First-principles data

| Crystal | Symmetry | Case | Functional | Surface energy γ [J/m^2] |
|---|---|---|---|---|
| Co2CuTe | P-3m1 | (0001) surface | DFT-r2SCAN | 0.06 |